Computed values

crystal, case, method, remark, result
OH-terminated amorphous SiO2 (4.1 OH nm⁻²), "reaction O-[C4H12NSi]* + WCl5 → O-WCl4* + [C4H12NSi]Cl at a full inhibitor layer of bis(dimethylamino)dimethylsilane (bound by SiMe2(NMe2)2 + H* → SiC4H12N* + C2H7N; 2.1 per nm²), at a gas pressure of 10 Pa, in a 1.45 nm² simulation cell", transition-state theory on optB88-vdW//r2SCAN+rVV10, not checked against measurements; one patch of a glass that a learned potential made; the slab has a lower form; with estimated vibrations, "log10 of the site-normalised net rate (s⁻¹) at 250 °C, parallel reactions not considered -17.2; log10 of the site-normalised net rate (s⁻¹) at 400 °C, parallel reactions not considered -13.4; log10 of the site-normalised net rate (s⁻¹) at 550 °C, parallel reactions not considered -10.9"
a-Si3N4 with an areal density of 4.3 per nm² for NH2 and 4.3 per nm² for NH, "reaction [C2H3O2]* + MoO2(acac)2 → acac* + [C2H3O2]MoO2(acac) (MoO2(acac)2 = bis(acetylacetonato)dioxomolybdenum) at a full inhibitor layer of acetic acid (bound by AcOH + NH2* → C2H3O2* + NH3; 4.3 per nm²), at a gas pressure of 10 Pa, in a 1.16 nm² simulation cell", transition-state theory on optB88-vdW//r2SCAN+rVV10, "not checked against measurements; a higher saddle may lie on the way; from a constrained structure, not a true saddle; its edge-sharing tetrahedra may be unusually reactive; one patch of a glass that a learned potential made; the slab has a lower form; with estimated vibrations", "log10 of the site-normalised net rate (s⁻¹) at 150 °C, parallel reactions not considered -25.8; log10 of the site-normalised net rate (s⁻¹) at 250 °C, parallel reactions not considered -21.7; log10 of the site-normalised net rate (s⁻¹) at 350 °C, parallel reactions not considered -18.9"